Computed values

crystal	space group	system	method	remark	result
2H-MoS2	P63/mmc	N on S's site next to N on S's site, 2H polytype, at the measured lattice, charge 0, atom: Mo with 2 N at 2.03 Å and 4 S at 2.38 Å, 2.0 Å from the defect	r²SCAN	-	Mo Bader charge q (ground state) 1.48 e; change in Mo Bader charge relative to the perfect crystal 0.22 e
amorphous SiO2 with 4.1 OH per nm²	-	bis(acetylacetonato)dicarbonylruthenium adsorbed on a full inhibitor layer of (dimethylamino)trimethylsilane (bound by SiMe3(NMe2) + H* → SiC3H9* + C2H7N; 2.8 per nm²), 1.45 nm² cell	transition-state theory on ωB97M-V//r²SCAN+rVV10	not checked against measurements; one patch of a glass that a learned potential made; the slab has a lower form; with estimated vibrations	activation energy for molecular desorption from the Arrhenius equation at 250 °C 0.83 eV; log10[k_des,mol (s⁻¹)] at 150 °C 8.8; log10[k_des,mol (s⁻¹)] at 250 °C 10.7; log10[k_des,mol (s⁻¹)] at 350 °C 12.0
the aqueous equilibrium [Mn(NH3)2(H2O)4]²⁺ ⇌ [Mn(NH3)2(OH)(H2O)2]⁺ + H2O + H⁺	-	-	ωB97M-V/C-PCM//B3LYP-D4 with no outer waters and a literature proton hydration energy	the same calculation in ωB97M-V/SMD missed its lab check	acid dissociation constant (pKa) at 25 °C 11.0
decomposition of adsorbed SiBr2CH3 to adsorbed SiBrCH3 and adsorbed Br on silicon-terminated HfSi(210) (indexed with b < c < a)	-	-	harmonic transition-state theory on r²SCAN+rVV10//rev-vdW-DF2	the same calculation in rev-vdW-DF2 missed its lab check on barriers	log10 of the rate constant of the forward reaction in s⁻¹ at 200 °C 11.8; log10 of the rate constant of the forward reaction in s⁻¹ at 300 °C 12.0; log10 of the rate constant of the forward reaction in s⁻¹ at 400 °C 12.1; log10 of the reverse rate coefficient in s⁻¹ per surface site at 300 °C, for unit coverages of the reacting species 9.8
NHN(ads) → NH(ads) + N(ads) on the Ru(10-15) surface	-	-	harmonic transition-state theory on optB88-vdW//rev-vdW-DF2	the same calculation in rev-vdW-DF2 missed its lab check on barriers	log10 of the rate constant of the forward reaction in s⁻¹ at 200 °C 10.4; log10 of the rate constant of the forward reaction in s⁻¹ at 300 °C 10.9; log10 of the rate constant of the forward reaction in s⁻¹ at 400 °C 11.2; log10 of the reverse rate coefficient in s⁻¹ per surface site at 300 °C, for unit coverages of the reacting species -0.5
TiN(001)/m-HfO2(010)/TiN(001) stack	-	O atom (bonded to 1 Hf at 1.94 Å, 1 Ti at 2.00 Å and 1 Y at 2.10 Å; bonded to the added Y; 1.9 Å into the monoclinic HfO2(010) from the electrode's outer plane) at Y on Hf's site (2.8 Å into the monoclinic HfO2(010) from the electrode's outer plane) in a stack	LAK ΔSCF on r²SCAN geometries	atoms' shifts narrowly missed their lab check; one small model of the interface; the stack has a lower, rebuilt form; the oxide's binding energies are probably too high	O 1s binding energy relative to the Fermi level, calibrated to one measured line 530.47 eV
amorphous InGaZnO_x (In/Ga/Zn molar ratio 1/1/4)	-	O atom (of a hydroxyl; neighbours Zn at 1.98 Å (which has 5 O), Zn at 1.99 Å (4 O); H at 0.973 Å; 0.97 Å from the defect) at interstitial H (charge -1; as a hydroxyl; nearest metals Zn at 2.2 Å, Zn at 2.4 Å, Zn at 2.4 Å, Ga at 2.6 Å and In at 2.9 Å)	HSE06 ΔSCF on r²SCAN geometries	a learned potential made the glass; it may ionize in a larger cell; metals trap two of the electrons, and in HSE06 such forms are almost never as stable as charge +1; without the cell's charged background, about 0.2 eV higher per unit of positive charge	ΔBE(O 1s) relative to the O mean in the defect-free film 0.91 eV
dissociative attachment process e + GeCl3(NiPr2) → Cl + GeCl2(NiPr2)⁻ in the gas phase	-	-	B2GP-PLYP-D3(BJ)//ωB97X-D3(BJ)	not checked against measurements	thermodynamic threshold (T = 0 K) 0.79 eV
non-crystalline In-Ga oxide of metal composition In:Ga = 1:2	-	O vacancy holding one H (charge 0; as H on metal; the missing O was bonded to 1 In and 2 Ga; nearest metals Ga at 1.6 Å, Ga at 1.7 Å, In at 2.9 Å, Ga at 3.1 Å and Ga at 3.2 Å)	HSE06 on r²SCAN geometries	not checked against measurements; a learned potential made the glass; this form is never the stable one in HSE06	RMS field spread σB of the whole In, Ga and H EPR hyperfine pattern about its center of gravity 155.5 mT; second-moment width √M2 of the full In, Ga and H ESR hyperfine envelope omitting the nucleus with the largest share of M2 63.7 mT; unpaired-spin participation ratio relative to the cell size (about 180 atoms) 0.039
breakup of surface-bound SiHOCH(CH3)2 into surface-bound SiOCH(CH3)2 and H fragments on (021)-oriented, Si-terminated C49 TiSi2 (crystal axes chosen so that a < c < b)	-	-	harmonic transition-state theory on rev-vdW-DF2	this method missed its lab check on barriers	log10 of the reverse rate coefficient in s⁻¹ per surface site at 300 °C, for unit coverages of the reacting species 6.5
CHCCCH adsorbed on Mo(321)	-	-	detailed balance with unit sticking on rev-vdW-DF2	this method missed its lab check on binding energies	log10 k_des (s⁻¹) at 200 °C -42.5; log10 k_des (s⁻¹) at 300 °C -31.9; log10 k_des (s⁻¹) at 400 °C -24.5
Si2N2O	Cmc21	Cu on Si's site, charge 0, spin 3/2, about C1 symmetry, nucleus: N with 2 Si at 1.71 Å and 1 Cu at 1.88 Å, 1.88 Å from the atom with the most spin	HSE06	-	principal component of A(¹⁴N) with the smallest absolute value 6.66 MHz; intermediate-magnitude principal value of the ¹⁴N hyperfine tensor 11.1 MHz; ¹⁴N HFC tensor principal value of greatest magnitude 25.5 MHz; core spin-polarisation contribution to the ¹⁴N Fermi contact term -7.24 MHz
gas-phase reaction [InMe2(OMe)]2 → 2 InMe2(OMe)	-	-	a collision-limit estimate on ωB97M(2)//PBE0-D3(BJ)	not checked against measurements	upper-limit estimate of log10(k∞ / s⁻¹) at T = 200 °C -3.2; upper-limit estimate of log10(k∞ / s⁻¹) at T = 300 °C 0.8; upper-limit estimate of log10(k∞ / s⁻¹) at T = 400 °C 3.6
free-standing (111) slab of polar orthorhombic (Pca21) ZrO2 with 5 cation layers	-	P along [001], double-sided H2O adsorption (1 per face) with 1 H⁺ removed at P+ and re-adsorbed at P−, all per 46 Å² cell	r²SCAN+rVV10	not checked against measurements	average cation–OH bond length for 2-fold coordinated OH on the positive polar surface 2.27 Å; Bader charge averaged over OH species bonded to 2 cations at the surface with positive bound charge -0.70 e
the gas-phase reaction Al(N(CH3)2)2Cp → Al(CH3NCH2)Cp + HN(CH3)2	-	-	r²SCAN-D4//PBE0-D3(BJ)	the same calculation in ωB97M-V missed its lab check on main-group barriers; the saddle lies below the separated products	activation enthalpy ΔH‡ at 298 K, one step 196.5 kJ/mol
gaseous FeF(CO)4	-	name: tetracarbonylfluoroiron	PBE0-D3(BJ)//ωB97X-D3(BJ)	not checked against measurements	VIE 8.47 eV; VEA 1.41 eV
purple gold (AuAl2)	Fm-3m	antisite aluminum on the gold sublattice (AlAu)	RPBE + dilute-defect thermodynamics	not checked against measurements	Arrhenius formation energy at 300 °C at exact stoichiometry 1.17 eV; effective formation energy at 300 °C with 0.2 at.% excess Al 0.00 eV; effective formation energy at 300 °C with 0.2 at.% excess Au 2.33 eV
an isolated pair of neutral Zn and As atoms	-	lowest electronic state found, the interaction energy over the bare nuclei's repulsion	scalar-relativistic r²SCAN	not checked against measurements	screening function of the repulsive pair potential at 0.6 Å 0.0365; screening function of the repulsive pair potential at 0.7 Å 0.0249; screening function of the repulsive pair potential at 0.8 Å 0.0166; screening function of the repulsive pair potential at 0.9 Å 0.0108; screening function of the repulsive pair potential at 1 Å 0.00717; screening function of the repulsive pair potential at 1.1 Å 0.00488
bare TiN(100)	-	aniline adsorbed, 1.16 nm² cell, gas at 10 Pa	transition-state theory on optB88-vdW//r²SCAN+rVV10	not checked against measurements	log10 of the equilibrium site occupancy (fraction of sites) by the intact molecule at 250 °C, neglecting reactions -1.6
BH2Cl(ads) → BHCl(ads) + H(ads) on the Ni(111) surface	-	-	r²SCAN+rVV10//rev-vdW-DF2	the same calculation in rev-vdW-DF2 missed its lab check	transition-state energy relative to the adsorbed reactant 0.33 eV; apparent activation energy relative to the gas-phase reactant -1.93 eV
CH3CC* -> CH2CC* + H* on IrSi(011) with Si termination, in the b < a < c setting	-	-	RPBE//rev-vdW-DF2	-	transition-state energy relative to the adsorbed reactant 1.32 eV
pair of neutral B atoms in vacuum	-	lowest state found, referenced to the free atoms	scalar-relativistic LDA	not checked against measurements	pair interaction energy at an interatomic distance of 0.6 Å 49.92 eV; pair interaction energy at an interatomic distance of 0.7 Å 32.49 eV; pair interaction energy at an interatomic distance of 0.8 Å 20.73 eV; pair interaction energy at an interatomic distance of 0.9 Å 12.29 eV; pair interaction energy at an interatomic distance of 1 Å 6.541 eV; pair interaction energy at an interatomic distance of 1.1 Å 1.822 eV
tungsten (W)	Im-3m	free-standing wire, 0.86 nm across and running along [111],, 10-atom repeat unit	PBEsol + non-self-consistent spin-orbit coupling on rescaled r²SCAN geometries	-	density of states at the Fermi level 1.03 states/(eV atom)
the gas-phase dissociative electron attachment e⁻ + c-C4H2F4 → C4H2F3 (SMILES F[C]1C=CC1(F)F) + F⁻	-	parent molecule: 3,3,4,4-tetrafluorocyclobutene	CCSD(T)//ωB97X-D3(BJ)	not checked against measurements	thermodynamic threshold (T = 0 K) 1.58 eV